* monoclinic LiAuP2 in Cm: AM05 cell volume per atom 19.0 Å^3/atom
* KAlF2Cl2 in P4/mmm: DFT (r2SCAN) density ρ 2.655 g/cc, average nearest-neighbor distance 2.209 angstrom, unit-cell parameter a 3.671 angstrom, cell length c 8.118 angstrom, average nearest-neighbor distance at the 4-coordinate Al site 1.836 angstrom
* trigonal CsInCdBr6 in P312: mBEEF calculated direct band gap 3.349 eV
* tetragonal MgPd2Ag in P4/mmm, fixed MgPd2Zn cell: DFT (r2SCAN) average nearest-neighbor distance 2.655 angstrom, average nearest-neighbor distance at the 12-coordinate Ag site 2.827 angstrom
* TaCoRh in C2/m: DFT-LDA E_f -0.41 eV/atom
* monoclinic Ag2BiAsO6 in C2, uniaxial [100] strain of +1.2%: DFT-LDA total energy per atom referenced to zero strain 0.880 meV/atom, longitudinal stress in uniaxial tension (+) or compression (−) 1.729 GPa
* trigonal Cd6Se3Te2S in P31m: SG4 cell volume per atom 29.5 Å^3/atom
* tetragonal NaK2AgO2 in I4/mmm: DFT (PBEsol) E_f -0.93 eV/atom
* trigonal ordered Ba0.5Sr0.5Al0.5Ga1.5O4 in P3: r2SCAN+D4 (remark: doubtful: the cell and its end members may not have kept one structure) formation energy referenced to the P-31m phases of BaSrAl4O8 and BaSrGa4O8 1.089 meV/atom
* tetragonal InGa2Al3P6 in P-4m2: PBEsol+D3 (remark: doubtful) average electron effective mass 0.39 m_e
* tetragonal Ir4PdPt3 in I4/mmm: hybrid DFT (HSE06) stiffness matrix element C33 465.9 GPa, stiffness matrix element C44 188.6 GPa, Poisson's ratio from the Hill-averaged bulk and shear moduli 0.309, polycrystalline P-wave velocity 4.934 km/s, transverse sound velocity v_t of the polycrystalline aggregate 2.592 km/s, Debye temperature from elastic wave velocities 354.0 K
* VTiSi2C4 in P3m1: BLYP cell volume per atom 11.8 Å^3/atom